DFT results

B$_{\mathrm{Si}}$ (site 4 of 5) in monoclinic Ge$_2$Si$_5$C (Cm) (1/30 substitution) was studied in BEEF-vdW (remark: doubtful: it includes the strain energy of another functional's geometry), where its substitution energy equals 1.62 eV.
Au$_{\mathrm{Cd}}$ (site 2 of 3) in rhombohedral scandium cadmium indium oxide ScCd$_3$InO$_6$ (R3m) (1/12 substitution) was studied in vdW-DF-C09 (remark: doubtful: it includes the strain energy of another functional's geometry), where its substitution energy equals 3.71 eV.
S substituting for Cl in Ba3SiCl2 (Immm) (1 in 10) was studied in BEEF-vdW (remark: doubtful: it includes the strain energy of another functional's geometry), where its substitution energy equals 0.12 eV.
Si$_{\mathrm{Al}}$ (next to 8 Ag and 4 Al) in tetragonal Ag-Al compound Ag$_5$Al$_3$ (P$\bar{4}$m2) (1/12 substitution) was studied in r2SCAN, where its substitution energy equals 1.05 eV.
Bismuth-site vanadium (next to 3 S) in sulphotsumoite (Bi$_3$Te$_2$S) (1/18 substitution) was studied in r2SCAN (remark: doubtful: it includes the strain energy of another functional's geometry), where its substitution energy equals -0.65 eV.
Within LDA, Mo$_{\mathrm{Ti}}$ in tetragonal lanthanum titanium aluminum germanide LaTiAlGe$_2$ (I$\bar{4}$m2) (1/5 substitution) (remark: doubtful: it includes the strain energy of another functional's geometry) is found to have a substitution energy of 1.22 eV.
As$_{\mathrm{S}}$ (next to 1 Hg and 3 Zn) in trigonal cadmium mercury zinc sulfide Cd$_2$HgZn$_3$S$_6$ (P3m1) (1/18 substitution) was studied in r2SCAN+D3(BJ)-ATM (remark: doubtful: it includes the strain energy of another functional's geometry), where its substitution energy equals 2.30 eV.
Ni$_{\mathrm{Si}}$ in wurtzite-stannite copper zinc silicon selenide (1/4 substitution) was studied in BEEF-vdW (remark: doubtful: it includes the strain energy of another functional's geometry), where its substitution energy equals 1.16 eV.